{"formula": "Sc3IrZn", "sg": "Cmcm", "xc": "r²SCAN", "electric field gradient Vzz at Ir [×10²¹ V/m²]": 2.23, "asymmetry parameter η of the Ir EFG tensor": 0.71, "unsigned quadrupole coupling constant (QCC) of Ir [MHz]": 44.0, "highest NQR transition frequency for Ir [MHz]": 23.7}
{"formula": "GeIrSe", "sg": "P21/c", "xc": "r²SCAN", "electric field gradient Vzz at Ir [×10²¹ V/m²]": 14.7, "asymmetry parameter η of the Ir EFG tensor": 0.24}
{"formula": "Ca2InOsO6", "sg": "P21/c", "xc": "r²SCAN", "electric field gradient Vzz at Os [×10²¹ V/m²]": -2.48, "asymmetry parameter η of the Os EFG tensor": 0.88, "unsigned quadrupole coupling constant (QCC) of Os [MHz]": 51.6, "highest NQR transition frequency for Os [MHz]": 28.9}
{"formula": "TiNbIrPt", "sg": "Pmmm", "xc": "r²SCAN", "electric field gradient Vzz at Ir [×10²¹ V/m²]": 1.83, "asymmetry parameter η of the Ir EFG tensor": 0.32, "unsigned quadrupole coupling constant (QCC) of Ir [MHz]": 36.1, "highest NQR transition frequency for Ir [MHz]": 18.4}
{"formula": "AgBiGeTe3", "sg": "P21/m", "xc": "r2SCAN+rVV10", "electric field gradient Vzz at Ag [×10²¹ V/m²]": -3.01, "asymmetry parameter η of the Ag EFG tensor": 0.45, "electric field gradient Vzz at Bi [×10²¹ V/m²]": 9.77, "asymmetry parameter η of the Bi EFG tensor": 0.45, "unsigned quadrupole coupling constant (QCC) of Bi [MHz]": 99.7, "highest NQR transition frequency for Bi [MHz]": 16.3}
{"formula": "LaNiPt", "sg": "P-6m2", "xc": "r²SCAN", "electric field gradient Vzz at Pt [×10²¹ V/m²]": 13.8, "asymmetry parameter η of the Pt EFG tensor": 0.00}
{"formula": "Sm7Rh3", "sg": "P63mc", "xc": "r²SCAN", "electric field gradient Vzz at Rh [×10²¹ V/m²]": 8.54, "asymmetry parameter η of the Rh EFG tensor": 0.19}
{"formula": "HgIn4P4S", "sg": "R3m", "xc": "r2SCAN+rVV10", "electric field gradient Vzz at Hg [×10²¹ V/m²]": -23.2, "asymmetry parameter η of the Hg EFG tensor": 0.00, "unsigned quadrupole coupling constant (QCC) of Hg [MHz]": 218, "highest NQR transition frequency for Hg [MHz]": 109}